Simulation summary

Q: What does r2SCAN+rVV10 give for RhSiTe₃ (R-3)?
A: The electron band mass is 0.33 m_0.

Task: estimate the r2SCAN meta-GGA result for Sn₂Ni₂TaY (Pmn2₁).
Answer: electron band mass 0.64 m_0

Q: What does r2SCAN meta-GGA give for CaCN2 (Pnma)?
A: The electron band mass is 0.91 m_0.

Q: What does r2SCAN+rVV10 give for C₃H₇NO₇Zn (P2₁2₁2₁)?
A: The electron band mass is 5.10 m_0.

Task: estimate the r2SCAN+rVV10 result for C₁₆H₂₀N₂O₂ (P1).
Answer: electron band mass 10.00 m_0

Task: estimate the r2SCAN+rVV10 result for K₂Se₃ (Cmc2₁).
Answer: electron band mass 0.50 m_0

Task: estimate the r2SCAN+U+rVV10 result for MnRb₂I₄ (P2₁/m).
Answer: electron band mass 22.00 m_0

Q: What does r2SCAN+rVV10 give for C₂₀H₂₄CdCl₂N₈ (P-1)?
A: The electron band mass is 5.60 m_0.

Q: What does r2SCAN meta-GGA give for MgSiF₆ (P-31c)?
A: The electron band mass is 0.56 m_0.

Task: estimate the r2SCAN meta-GGA result for GaNaGe (P6₃/mmc).
Answer: electron band mass 0.44 m_0

Task: estimate the r2SCAN+U result for LaYCr2O8 (I-4m2).
Answer: electron band mass 5.20 m_0

Q: What does r2SCAN+rVV10 give for CH7N7O4 (Pc)?
A: The electron band mass is 20.00 m_0.

Q: What does r2SCAN meta-GGA give for BeKH₃ (P2₁/c)?
A: The electron band mass is 1.00 m_0.

Task: estimate the r2SCAN meta-GGA result for RbGa(SeO3)(SeO4) (R-3m).
Answer: electron band mass 0.54 m_0

Q: What does r2SCAN+rVV10 give for Tl₂HfB₂O₆ (R-3m)?
A: The electron band mass is 1.10 m_0.

Task: estimate the r2SCAN meta-GGA result for CsHSO₄ (P2₁/m).
Answer: electron band mass 0.50 m_0